DFT results

PBEsol on HSE06 geometries gives As on N's site next to Mn on Ga's site in wurtzite GaN (P63mc) (charge 0, spin 2, about C3v symmetry, nucleus: Ga with 4 N at 1.92 to 1.99 Å, 2.8 Å from the atom with the most spin, mean of 3 alike) (remark: the isotropic part lacks core polarization) an isotropic hf interaction constant a of ⁶⁹Ga of 8.04 MHz and a dipolar hyperfine coupling T(⁶⁹Ga) (A∥ = A_iso + 2T) of 0.66 MHz.